Compound, Symmetry, System, Theory, Average DOS within approximately ±0.4 eV of the Fermi level [states/eV per atom]
RhIrAl4, "P4/mmm, #123", "Ru_Rh defect, 1 in 4", revTPSS, 0.345